beta-WB [Cmcm], dilute Pd solute
functional: r2SCAN meta-GGA
E_sol(Pd_W): 1.03 eV
W-site substitutional solution enthalpy of Pd at solute saturation: 1.26 eV
Pd_W defect relaxation volume ΔV_rel: 0.6 Å^3
Pd_W–vacancy binding energy: 0.19 eV

LiCuIn2Te4 [I-4]
functional: HSEsol
net magnetic moment μ: 0.00 Bohr magnetons per atom

V2O11Se2 [C2/c]
functional: HSE06 hybrid DFT
static dielectric constant: 11.3

Nb8Ta2C9 [C2], non-spin-polarized
functional: r2SCAN meta-GGA
formation energy per atom: -0.68 eV per atom